Calculated properties

* Zr (zirconium) (No. 72): DFT (r2SCAN) interband ε2 (3 eV) 18, interband ε2 (5 eV) 6.7
* LaIr2P (No. 63): DFT (r2SCAN) interband ε2 (3 eV) 16, interband ε2 (5 eV) 9.9
* PdAg2Au (No. 139): DFT (r2SCAN) interband ε2 (3 eV) 9.6, interband ε2 (5 eV) 4.4
* MgGa3 (Pmm2): DFT (r2SCAN) interband ε2 (0.5 eV) 91, interband ε2 (0.75 eV) 102, interband ε2 (1 eV) 99, interband ε2 (1.25 eV) 56, interband ε2 (1.5 eV) 40, interband ε2 (2 eV) 21